First-principles data

ωB97M-V//ωB97X-D3(BJ) run on gas-phase dissociation Mo(MeCp)(CO)(NO)⁺ → Mo(MeCp)(NO) + CO⁺ (remark: not checked against measurements; the double hybrid and the other functionals disagree; a ground state's spin is unsure) finished: dissociation energy D_0 = 9.23 eV
ωB97M-V//ωB97X-D3(BJ) run on gas-phase dissociation Ni(dmap)2⁻ → Ni(dmap) + dmap⁻, dmap: 1-dimethylamino-2-propoxo (remark: not checked against measurements) finished: dissociation energy D_0 = 2.87 eV
ωB97M-V//ωB97X-D3(BJ) run on reaction MnBr(CO)4⁺(g) → Mn(CO)4(g) + Br⁺(g) (remark: not checked against measurements; far from the other functionals; a ground state's spin is unsure) finished: dissociation energy D_0 = 7.84 eV
ωB97M-V//ωB97X-D3(BJ) run on CO⁺ formation by elimination of neutral FeF2(CO) from gas-phase FeF2(CO)2⁺ (remark: not checked against measurements; a ground state's spin is unsure) finished: dissociation energy D_0 = 5.40 eV
ωB97M-V//ωB97X-D3(BJ) run on the gas-phase dissociation GeCl2(OiPr)⁺ → GeCl2⁺ + OiPr (remark: not checked against measurements; the ion is at best metastable) finished: dissociation energy D_0 = 4.00 eV
ωB97M-V//ωB97X-D3(BJ) run on gas-phase dissociation GeH(NMe2)2⁻ → GeH(NMe2) + NMe2⁻ (remark: not checked against measurements) finished: dissociation energy D_0 = 2.43 eV
ωB97M-V//ωB97X-D3(BJ) run on gas-phase dissociation Ti(OEt)3⁺ → Ti(OEt)2⁺ + OEt (remark: not checked against measurements; a structure keeps a stray imaginary mode) finished: dissociation energy D_0 = 4.17 eV
ωB97M-V//ωB97X-D3(BJ) run on H atom loss from gas-phase MnH(CO)2⁻ to give Mn(CO)2⁻ (remark: not checked against measurements; spin-contaminated; a ground state's spin is unsure) finished: dissociation energy D_0 = 3.27 eV
ωB97M-V//ωB97X-D3(BJ) run on gas-phase dissociation AlMe(nPr)⁺ → Al(nPr) + CH3⁺ (remark: not checked against measurements) finished: dissociation energy D_0 = 5.83 eV
ωB97M-V//ωB97X-D3(BJ) run on the gas-phase dissociation PO2F⁻ → POF⁻ + O (remark: not checked against measurements) finished: dissociation energy D_0 = 5.81 eV
ωB97M-V//ωB97X-D3(BJ) run on the gas-phase dissociation Ir(SiH3)(CO)⁺ (rearranged) → Ir(CO) + SiH3⁺ (remark: not checked against measurements; includes a large, rough spin-orbit shift; unsure, as CCSD(T) disagrees) finished: dissociation energy D_0 = 3.34 eV
ωB97M-V//ωB97X-D3(BJ) run on the gas-phase dissociation C6H5Br⁺ → C6H4Br⁺ (SMILES Brc1[c]cccc1) + H, parent molecule: bromobenzene (remark: not checked against measurements) finished: dissociation energy D_0 = 4.47 eV
ωB97M-V//ωB97X-D3(BJ) run on gas-phase dissociation Co(allyl)(CO)⁻ → Co(allyl)⁻ + CO (remark: not checked against measurements; a ground state's spin is unsure) finished: dissociation energy D_0 = 2.01 eV
ωB97M-V//ωB97X-D3(BJ) run on reaction Si2HCl5⁺(g) → Si(SiCl3)Cl2(g) + H⁺(g), parent molecule: pentachlorodisilane (remark: not checked against measurements) finished: dissociation energy D_0 = 7.50 eV
ωB97M-V//ωB97X-D3(BJ) run on the gas-phase dissociation RuCp(allyl)⁺ → RuCp⁺ + allyl (remark: not checked against measurements) finished: dissociation energy D_0 = 2.82 eV
ωB97M-V//ωB97X-D3(BJ) run on gas-phase dissociation Zr(NH2)(NMe2)⁻ → Zr(NMe2)⁻ + NH2 (remark: not checked against measurements) finished: dissociation energy D_0 = 4.28 eV
ωB97M-V//ωB97X-D3(BJ) run on the gas-phase dissociation SiHClBrI⁺ → SiHClI⁺ + Br (remark: not checked against measurements) finished: dissociation energy D_0 = 1.62 eV
ωB97M-V//ωB97X-D3(BJ) run on WO(OH)2⁺ formation from gaseous WO2(OH)2⁺ by neutral loss of O (remark: not checked against measurements) finished: dissociation energy D_0 = 4.10 eV
ωB97M-V//ωB97X-D3(BJ) run on the gas-phase dissociation SnH2F2⁻ → SnH2F + F⁻ (remark: not checked against measurements) finished: dissociation energy D_0 = 2.58 eV
ωB97M-V//ωB97X-D3(BJ) run on gas-phase dissociation Re(OMe)⁺ → Re⁺ + OCH3 (remark: not checked against measurements) finished: dissociation energy D_0 = 3.27 eV
ωB97M-V//ωB97X-D3(BJ) run on gas-phase dissociation Sn(iPr)(NMe2)3⁺ → Sn(NMe2)3 + iPr⁺ (remark: not checked against measurements) finished: dissociation energy D_0 = 2.70 eV
ωB97M-V//ωB97X-D3(BJ) run on gas-phase dissociation MnMe(CO)3⁻ → Mn(CO)3⁻ + CH3 (remark: not checked against measurements; the double hybrid and the other functionals disagree; a ground state's spin is unsure; spin-contaminated) finished: dissociation energy D_0 = 2.55 eV
ωB97M-V//ωB97X-D3(BJ) run on gas-phase dissociation B(iPr)Cl2⁻ → B(iPr)Cl + Cl⁻ (remark: not checked against measurements) finished: dissociation energy D_0 = 1.77 eV
ωB97M-V//ωB97X-D3(BJ) run on gas-phase dissociation HfI(NMe2)3⁻ → Hf(NMe2)3⁻ + I (remark: not checked against measurements; the ion is at best metastable; a dipole-bound anion wouldn't show in this basis) finished: dissociation energy D_0 = 3.92 eV